First-principles data

[r2SCAN] B0.867Ni0.133As (space group F-43m), disordered solid solution: formation energy from the elements = -0.03 eV atom⁻¹
[r2SCAN] Gd2Mo3O12 (space group P-421m): formation energy from the elements = -2.69 eV atom⁻¹
[r2SCAN] Cu2Cd0.75Mn0.25SiS4 (space group Pmn2_1), disordered solid solution: formation energy from the elements = -0.66 eV atom⁻¹
[r2SCAN] hexagonal ZrRuAs: formation energy from the elements = -0.94 eV atom⁻¹
[r2SCAN+rVV10] Sn0.952Cr0.048Se2 (space group P-3m1), disordered solid solution: formation energy from the elements = -0.45 eV atom⁻¹
[r2SCAN] HfTiN (Hf fraction 0.733) (space group Fm-3m), disordered solid solution: formation energy from the elements = -1.88 eV atom⁻¹
[r2SCAN+rVV10] Ge1 I4 Mg1 (space group C2/m): formation energy from the elements = -0.76 eV atom⁻¹
[r2SCAN+rVV10] Al1 Cl4 Hg1 (space group P-1): formation energy from the elements = -1.48 eV atom⁻¹
[r2SCAN+rVV10] NH4NaSO4·2H2O (space group P2_12_12_1): formation energy from the elements = -1.20 eV atom⁻¹
[r2SCAN+rVV10] Br5 Eu2 (space group P2_1/m): formation energy from the elements = -2.13 eV atom⁻¹
[r2SCAN] Ag1 Eu1 P1 (space group P6_3/mmc): formation energy from the elements = -0.90 eV atom⁻¹
[r2SCAN] Hg1 Rh2 Se4 (space group Fd-3m): formation energy from the elements = -0.47 eV atom⁻¹
[r2SCAN+rVV10] Gd2PbAt2 (space group P-3m1): formation energy from the elements = -1.07 eV atom⁻¹
[r2SCAN] Sn0.881S0.119O2 (space group P4_2/mnm), disordered solid solution: formation energy from the elements = -1.67 eV atom⁻¹
[r2SCAN] RuSi0.5Al0.5 (space group Pm-3m), disordered solid solution: formation energy from the elements = -0.76 eV atom⁻¹
[r2SCAN] Ca0.75La0.25Ni2Ge2 (space group I4/mmm), disordered solid solution: formation energy from the elements = -0.59 eV atom⁻¹
[r2SCAN+rVV10] Nb2 Pt1 Se6 (space group C2/m): formation energy from the elements = -0.81 eV atom⁻¹
[r2SCAN] lithium triniobate (space group P2_1/c): formation energy from the elements = -2.86 eV atom⁻¹
[r2SCAN] LuGdO3 (space group Ia-3), random alloy: formation energy from the elements = -3.78 eV atom⁻¹
[r2SCAN] Cu1 O10 P2 Ti2 (space group P2_1/c): formation energy from the elements = -2.57 eV atom⁻¹
[r2SCAN] scandium monogermanide (space group Cmcm): formation energy from the elements = -0.90 eV atom⁻¹
[r2SCAN+rVV10] La4N3 (space group R-3m): formation energy from the elements = -1.39 eV atom⁻¹
[r2SCAN] As2 Cu1 Gd1 (space group P4/nmm): formation energy from the elements = -0.92 eV atom⁻¹
[r2SCAN] pyrite cobalt disulphide: formation energy from the elements = -0.46 eV atom⁻¹; vs experiment: formation enthalpy = -140.2 kJ/mol (298 K)
[r2SCAN] Zr0.5Y0.5IrSi (space group Pnma), disordered solid solution: formation energy from the elements = -1.15 eV atom⁻¹
[r2SCAN] Cu1 Pt2 Zn1 (space group I4/mmm): formation energy from the elements = -0.42 eV atom⁻¹
[r2SCAN] Mn0.5Pd0.5NiAs (space group P-62m), disordered solid solution: formation energy from the elements = -0.34 eV atom⁻¹
[r2SCAN] Gd0.625Y0.375AlO3 (space group Pnma), disordered solid solution: formation energy from the elements = -3.60 eV atom⁻¹
[r2SCAN] Sc6As5Te (space group C2/m): formation energy from the elements = -1.57 eV atom⁻¹
[r2SCAN+U] perovskite yttrium orthochromite: formation energy from the elements = -3.23 eV atom⁻¹
[r2SCAN+rVV10] Ca4 Ga1 N1 (space group Cmcm): formation energy from the elements = -0.64 eV atom⁻¹
[r2SCAN] (Mn0.75Cr0.25)2B (space group I4/mcm), disordered solid solution: formation energy from the elements = -0.26 eV atom⁻¹